DFT results

1. surface reaction CH3CO_ads → CH3_ads + CO_ads over Rh(100): harmonic transition-state theory on rev-vdW-DF2 (remark: this method missed its lab check on barriers) 200 °C forward rate constant, log10(k/s⁻¹) 2.4, 300 °C forward rate constant, log10(k/s⁻¹) 4.4, 400 °C forward rate constant, log10(k/s⁻¹) 5.7, log10 of the reverse rate constant in s⁻¹ at 300 °C, per site at unit coverages 0.8
2. the reaction MoO2Cl2* → MoO2Cl* + Cl* on Mo(321) precovered with 7.2 CO per nm², 1.11 nm² cell: harmonic transition-state theory on r²SCAN+rVV10//rev-vdW-DF2 (remark: the same calculation in rev-vdW-DF2 missed its lab check on clean surfaces' barriers; the layer rearranges into a higher form than its reference, and a lower one may exist; it may split as it lands; the barrier may be too high, as the path starts above the reactants' lowest state; the surface itself rearranges; may be too fast, as any rise to the separated fragments isn't counted) 200 °C forward rate constant, log10(k/s⁻¹) 6.6, 300 °C forward rate constant, log10(k/s⁻¹) 7.7, 400 °C forward rate constant, log10(k/s⁻¹) 8.5
3. the reaction CH2CCHCCH* → CH2CCHC* + CH* on Sc/Si-terminated ScSi(010) (axes c < a < b): harmonic transition-state theory on RPBE//rev-vdW-DF2 200 °C forward rate constant, log10(k/s⁻¹) 2.1, 300 °C forward rate constant, log10(k/s⁻¹) 4.0, 400 °C forward rate constant, log10(k/s⁻¹) 5.4, log10 of the reverse rate constant in s⁻¹ at 300 °C, per site at unit coverages 5.6, reactive sticking coefficient at 300 °C (log10) 0.0
4. Mo3Si(110) surface reaction SiBr4* → SiBr3* + Br* (Si-terminated slab, 11.8 at./nm² of preadsorbed Si), slab cell with a surface area of 1.35 nm²: harmonic transition-state theory on rev-vdW-DF2 (remark: this method missed its lab check on clean surfaces' barriers; the saddle is mainly another motion than the bond's breaking) 200 °C forward rate constant, log10(k/s⁻¹) 8.5, 300 °C forward rate constant, log10(k/s⁻¹) 9.2, 400 °C forward rate constant, log10(k/s⁻¹) 9.7, reactive sticking coefficient at 300 °C (log10) -2.7